DFT results

r²SCAN-D4//ωB97X-D3(BJ) predicts that gaseous TaEtCl (name: chloro(ethyl)tantalum) (remark: not checked against measurements; a ground state's spin is unsure; this method's vertical and adiabatic electronic energies are in an impossible order, so at least one is poor) has an E(neutral) − E(anion) with both at the neutral equilibrium geometry of 0.60 eV and an electron affinity E(optimized neutral) − E(optimized anion) of 0.53 eV.